Within r²SCAN+rVV10, the reaction N-H* + SiMe3(NMe2) → N-SiMe3* + HNMe2 (first ligand exchange) on θ-TaN(0001) capped by a complete NH layer in place of the next N plane (0.89 nm² cell) (remark: its electronic state is in doubt) is found to have a net Bader charge of the reacting H atom at the saddle point of 0.48 e and a net Bader charge of the reacting Si atom at the saddle point of 2.81 e. Within DD-r²SCAN, a nearest-neighbor Zr<sub>Sc</sub>–Zr<sub>Sc</sub> pair in cubic scandia (in its lowest form at each charge) (remark: not checked against measurements) is found to have a V<sub>rel</sub> (q = -1, E<sub>F</sub> = VBM) of 8.5 Å³ and a relaxation volume of the defect with charge -1, electron chemical potential at the CBM of 7.2 Å³. Within LAK on r²SCAN geometries, an O atom (bonded to 1 In and 2 Ga; 3.78 Å from the defect) at an O vacancy (charge +2; the missing O was bonded to 3 Ga; nearest metals Ga at 2.2 Å, Ga at 2.2 Å, Ga at 2.8 Å, Ga at 2.9 Å and Ga at 3.5 Å) in amorphous indium-gallium oxide (1:1 In:Ga) (remark: such values missed their lab check; a learned potential made the glass) is found to have a ¹⁷O quadrupolar coupling constant C_Q of 4.30 MHz. CH<sub>3</sub>CHOH on the (110) surface of molybdenum precovered with 1.7 C<sub>6</sub>H<sub>6</sub> species per nm² (1.75 nm² cell) was studied in RPBE//rev-vdW-DF2 (remark: the same calculation in rev-vdW-DF2 missed its lab check on clean surfaces; the clean surface's cell may differ in width), where its ΔE<sub>ads</sub> relative to the clean surface (positive = weaker adsorption) equals 0.50 eV.